DFT results

Calculations on a neutral N vacancy defect (VN) (site 5 of 7) in Sc4Al3N7 [Cm] (42-atom cell) with r2SCAN yield a mean outward relaxation of the nearest neighbours around the defect of 0.060 Å and a greatest distance moved by any host atom of 0.110 Å.
Calculations on P substituting for S (site 5 of 5) in Hf2Zr2S5Se3 [P3m1] (1 in 15) with r2SCAN+D3(BJ) yield an a-axis lattice constant of 3.696 Å, a lattice parameter c of 23.68 Å, an average bond length at the dopant site (3 nearest neighbors) of 2.563 Å and a change in cell volume per atom of -0.981 %.
Calculations on YScAl2 [P4/mmm] with WC (remark: doubtful: it includes the strain energy of another functional's geometry) yield an enthalpy of mixing ΔH_mix from the Pm-3m end members YAl and ScAl of 34.92 meV/atom.
Calculations on a neutral Zn antisite on the Te site (ZnTe) in CdZnSeTe [R3m] (28-atom cell, from the pure elements) with r2SCAN yield a defect formation energy of 2.36 eV.